fluorinated bixbyite In2O3(111), with 3.4 F per nm², ligand transfer F* + AlCl(CH3)2 → CH3* + AlFCl(CH3), which hands CH3 to a top In atom (originally bonded to 3 O and 3 F), 1.78 nm² cell / transition-state theory on RPBE//r2SCAN+rVV10 (remark: r2SCAN+rVV10 missed its lab check on barriers; a higher saddle may lie on the way; the barrier may be largely the molecule's release from another site; the products lie above the transition state) / log10 of the unimolecular rate constant in s⁻¹ at 150 °C, adsorbed state to transition state -7.5 / log10 of the unimolecular rate constant in s⁻¹ at 250 °C, adsorbed state to transition state -3.7 / log10 of the unimolecular rate constant in s⁻¹ at 350 °C, adsorbed state to transition state -1.2
adsorbate-free Co(0001), surface Co atom (bonded to 9 Co, and to O of the adsorbate; 0.1 Å above the adsorbate-free surface's top heavy atom; one of 4 alike) beside intact adsorbed MoO2Cl2, adsorbate coverage of 1.19 per nm² / PBEsol ΔSCF on r2SCAN+rVV10 geometries (remark: its lab check passed, but had no case like this; partly dissociated, with a bond stretched by over 18%; at best metastable, as a reacted form is lower; about the mean of a spin-split line) / Co 2p3/2 CLS relative to the substrate component -0.18 eV
NbF₄ + CH₃F abstraction channel of the gas-phase NbF₅ + CH₃ reaction / ωB97X-D3(BJ) / r(Nb–F) of the reacting bond in the first reactant 1.87 Å / Mayer bond order of the first reactant's reacting niobium–fluorine bond 0.93 / q_Hirshfeld(Nb) in the first reactant 1.16 e
adsorbate-free Cu(100), C atom (in C3H9Si; bonded to 3 H and Si; one of 3 alike) of the adsorbed product of the step SiMe3(NMe2) → SiMe3* + NMe2*, adsorbate coverage of 0.99 per nm² / r2SCAN+rVV10 (remark: the product may have lower forms) / smallest bond length d(C–H) 1.09 Å / largest bond length d(C–H) 1.10 Å / C–Si bond length 1.90 Å / vertical position with respect to the top non-H surface atom prior to adsorption 3.0 Å